{"compound": "free-standing (100) slab of antipolar orthorhombic (Pbca) Hf0.5Zr0.5O2 with 6 cation layers", "system": "top and bottom each with 2 NH instead of O per 27 Å² cell, alternating atomic layers of Hf and Zr, (hkl) in the 10.0 × 5.2 × 5.1 Å setting", "method": "r²SCAN+rVV10", "remark": "not checked against measurements; the bare film is only metastable; sensitive to the arrangement of H", "change in ionisation energy from the bare film (from the bulk band edge, mean of both faces) [eV]": -1.54}